diffusion of the interstitial Cu along the Σ13 (31-40) twin boundary in WC-type TaN by r²SCAN (remark: not checked against measurements; a path might leave an antisite behind) → excess migration barrier over bulk for the easiest direction -2.02 eV, migration barrier in the easiest direction minus the bulk's, plus the segregation energy -7.69 eV